Calculated properties

DFT (PBEsol) gives N on Se's site in 2H-WSe2 in P63/mmc (2H polytype, at the measured lattice, charge 0, C3v symmetry, local vibrational mode: the 2nd highest of 3, 2-fold degenerate) a harmonic frequency of 583 cm⁻¹. binary-encounter-Bethe (BEB) theory on G0W0 levels//ωB97X-D3(BJ) gives gaseous LuCl (name: lutetium monochloride) (remark: not checked against measurements) a maximum total electron-impact ionization cross section of 8.99 Å² and an electron impact energy at maximum σ_ion of 62 eV.